We ran HSE06 ΔSCF on r²SCAN+rVV10 geometries on a surface N atom (bonded to N and 2 Si; 3.0 Å below the adsorbate-free surface's top heavy atom) beside reacted F2 (split into 2 × F (on Si)) on amorphous Si3N4 with 4.3 NH2 and 4.3 NH per nm² (coverage 0.86 per nm²) (remark: its lab check passed, but had no case like this; one small patch, and a learned potential made the glass; the surface is metastable, as it has a lower form; other products may be lower) and found that its N 1s binding energy (referenced to the vacuum level of the adsorbate-free surface, calibrated to one measured line) is 401.99 eV and its N 1s CLS relative to the substrate component is 0.92 eV.